Q: What does r2SCAN+rVV10 give for a Cr_Ta center (site 1 of 2) in 6R-tantalum(IV) selenide (1-in-8 replacement) (remark: doubtful: the cells may differ in a second way, such as a distortion that only some of them made, so their differences needn't come from the stated change)?
A: The density of states within about 0.4 eV of the Fermi energy is 0.438 states/eV per atom.

Task: estimate the DFT-LDA result for Bi substituting for Mo in A15 Mo3Al in Pm-3n (1 in 24).
Answer: density of states within about 0.4 eV of the Fermi energy 0.545 states/eV per atom

Q: What does vdW-DF3-opt2 give for K₂AuBr₄ in P4/mmm?
A: The density of states within about 0.4 eV of the Fermi energy is 0.303 states/eV per atom.

Task: estimate the HISS result for MgNi₃B in Pm3̄m (remark: doubtful: the average over energy may be far from the value at the Fermi level itself, and can even change the other way).
Answer: density of states within about 0.4 eV of the Fermi energy 0.435 states/eV per atom